Calculated properties

DFT (PBE) predicts that Al4Ba (space group I4/mmm) (-3% biaxial strain in the (100) plane) has a volume per atom of 22.9 Å³/atom.